First-principles data

| Formula | Space group | Theory | Remark | Enthalpy of mixing ΔH_mix from the I4/mcm end members Hf2Ge and Hf2Ni [meV atom⁻¹] |
|---|---|---|---|---|
| Hf4NiGe | I422 | MS-PBEl | doubtful: it includes the strain energy of another functional's geometry | 52.80 |
| Hf8NiGe3 | P422 | r²SCAN | - | 36.81 |